{"compound": "unsupported (011) nanosheet comprising 8 cationic layers of m-ZrO2 (P21/c)", "system": "NH substituted for O on both faces, 1 per face per 38 Å² cell", "method": "r²SCAN+rVV10", "remark": "not checked against measurements", "⟨dM–NH⟩ for surface μ_3-NH [Å]": 2.33, "Bader group charge averaged over surface NH species with 3-fold cation coordination [e]": -1.23, "average metal–oxygen bond distance for surface O bonded to 2 cations [Å]": 1.98, "average Bader charge on surface O atoms bonded to 2 cations [e]": -1.22, "average metal–oxygen bond distance for surface O bonded to 3 cations [Å]": 2.12, "average Bader charge on surface O atoms bonded to 3 cations [e]": -1.33}